At the r2SCAN+rVV10 level, (Y, Ga)-codoped Hf<sub>0.5</sub>Zr<sub>0.5</sub>O<sub>2</sub> in the antipolar Pbca structure (6.25% and 6.25% cation substitution, respectively, with compensating vacancies at 3.12% of O sites) (no applied stress, one SQS realization with cell contents Hf<sub>14</sub>Zr<sub>14</sub>Y<sub>2</sub>Ga<sub>2</sub>O<sub>62</sub>) shows a volume per cation site of 33.49 Å³.

At the r2SCAN+rVV10 level, polar orthorhombic (Pca21) ZrO2 with Al on 6.25% of the cation sites and F on 3.12% of the anion sites (stress-free, one quasi-random Zr30Al2O62F2 cell, uniform polarization reversal through the tetragonal structure) shows a volume per cation site (at the transition state) of 33.84 Å³ and a calculated band gap (at the transition state) of 4.54 eV.

At the r2SCAN+rVV10 level, Ce-doped polar orthorhombic ZrO<sub>2</sub> (Pca2₁) with Ce on 6.25% of cation sites ((111) film, biaxial strain ε = 0%, one quasi-random cation arrangement in a Zr<sub>30</sub>Ce<sub>2</sub>O<sub>64</sub> cell) shows a volume per cation site of 34.41 Å³, a mean polar displacement of the anions from their fluorite sites of 0.278 Å and a mean in-plane stress (positive if tensile) of 0.3 GPa.

According to r2SCAN+rVV10, Ca:Hf<sub>0.5</sub>Zr<sub>0.5</sub>O<sub>2</sub> in the antipolar Pbca phase, 3.12 cation% Ca, with compensating V_O on 1.56% of O sites (polar-phase (001) in-plane lattice, ε<sub>∥</sub> = -2%, this phase in its lowest-energy epitaxial orientation, single quasirandom Zr<sub>16</sub>Hf<sub>15</sub>CaO<sub>63</sub> supercell) has a volume per cation site of 33.45 Å³ and a mean in-plane stress (positive if tensile) of -0.2 GPa.

At the r2SCAN+rVV10 level, polar orthorhombic ZrO<sub>2</sub> (space group Pca2_1) with 3.12% of the cations replaced by Ga and 3.12% by Ta (unstressed, one Zr<sub>30</sub>GaTaO<sub>64</sub> SQS, uniform polarization inversion, SA-type oxygen displacement across the cation planes, Pbcm structure on the path) shows a volume per cation site (at the transition state) of 32.83 Å³ and a calculated band gap (at the transition state) of 4.22 eV.

At the r2SCAN+rVV10 level, HfO<sub>2</sub>:Al,F (Pbcn, Al cation fraction 6.25%, F anion fraction 3.12%) (no applied stress, one SQS realization with cell contents Hf<sub>30</sub>Al<sub>2</sub>O<sub>62</sub>F<sub>2</sub>) shows a volume per cation site of 35.86 Å³.

According to r2SCAN+rVV10, P42/nmc HfO<sub>2</sub> containing 12.5 cation% Y, 6.25 cation% Ti and compensating vacancies on 3.12% of O sites (no applied stress, one SQS realization with cell contents Hf<sub>26</sub>Y<sub>4</sub>Ti<sub>2</sub>O<sub>62</sub>) (remark: the tetragonal cell is distorted, and is tetragonal only on average) has a volume per cation site of 33.17 Å³.

According to r2SCAN+rVV10, Ga-doped m-ZrO<sub>2</sub> (P21/c), 6.25 cat% Ga, with 1.56% compensating O vacancies (polar-phase (001) in-plane lattice, ε<sub>∥</sub> = +1%, this phase in its lowest-energy epitaxial orientation, single quasirandom Zr<sub>30</sub>Ga<sub>2</sub>O<sub>63</sub> supercell) has a volume per cation site of 34.65 Å³ and a mean in-plane stress (positive if tensile) of -3.4 GPa.

At the r2SCAN+rVV10 level, vacancy-compensated Hf-doped rocksalt Al<sub>0.67</sub>Sc<sub>0.33</sub>N (Hf on 18.8% and vacancies on 6.25% of all cation sites) (no applied stress, one SQS realization with cell contents Al<sub>20</sub>Sc<sub>16</sub>Hf<sub>9</sub>N<sub>48</sub>) shows a volume per cation site of 20.36 Å³.

At the r2SCAN+rVV10 level, sodium- and yttrium-codoped wurtzite ZnO, with 4.17% and 4.17% of cation sites occupied, respectively (no applied stress, one SQS realization with cell contents Zn<sub>44</sub>Na<sub>2</sub>Y<sub>2</sub>O<sub>48</sub>) shows a volume per cation site of 24.01 Å³, a c/a ratio of 1.591 and a mean internal parameter u of 0.3839.

At the r2SCAN+rVV10 level, AlN in the rock-salt (B1) structure with O replacing 6.25% of the anions and 2.08% of the cation sites left vacant for charge compensation (Al<sub>47</sub>N<sub>45</sub>O<sub>3</sub> cell at its equilibrium lattice parameters) shows a volume per cation site of 16.37 Å³.

At the r2SCAN+rVV10 level, polar orthorhombic (Pca21) ZrO<sub>2</sub> with Sb on 12.5% of the cation sites and compensating vacancies on 3.12% of the O sites (stress-free boundary conditions, one quasirandom Zr<sub>28</sub>Sb<sub>4</sub>O<sub>62</sub> simulation cell, whole-cell polarization switching that swaps polar and spacer layers) shows a volume per cation site (at the transition state) of 34.74 Å³ and a calculated band gap (at the transition state) of 2.46 eV.

At the r2SCAN+rVV10 level, wurtzite Al0.67Sc0.33N with Mg on 6.25% of the cation sites and compensating vacancies on 2.08% of the N sites (stress-free, one quasi-random Al29Sc16Mg3N47 cell, uniform polarization reversal through the layered hexagonal structure) shows a volume per cation site (at the transition state) of 22.43 Å³, a c/a ratio (at the transition state) of 1.301 and a calculated band gap (at the transition state) of 0.69 eV.

According to r2SCAN+rVV10, wurtzite Al0.67Sc0.33N with Lu on 12.5% of the cation sites (stress-free, one quasi-random Al26Sc16Lu6N48 cell, uniform polarization reversal through the layered hexagonal structure) has a volume per cation site (at the transition state) of 23.27 Å³, a c/a ratio (at the transition state) of 1.259 and a calculated band gap (at the transition state) of 1.49 eV.

At the r2SCAN+rVV10 level, Pca2_1 ZrO<sub>2</sub>:(Ga,Sc) with 6.25% Ga and 6.25% Sc on the cation sublattice and 3.12% charge-compensating V_O on the O sublattice (no applied stress, one SQS realization with cell contents Zr<sub>28</sub>Ga<sub>2</sub>Sc<sub>2</sub>O<sub>62</sub>) (remark: the polar phase is strongly distorted) shows a volume per cation site of 33.80 Å³ and a mean polar displacement of the anions from their fluorite sites of 0.229 Å.

According to r2SCAN+rVV10, polar orthorhombic (Pca21) Hf0.5Zr0.5O2 with Ge on 3.12% of the cation sites and uncompensated vacancies on 3.12% of the O sites (stress-free, one quasi-random Zr16Hf15GeO62 cell, uniform polarization reversal with the polar and spacer layers swapping roles) (remark: another path to the same state is lower) has a volume per cation site (at the transition state) of 36.42 Å³ and a calculated band gap (at the transition state) of 1.83 eV.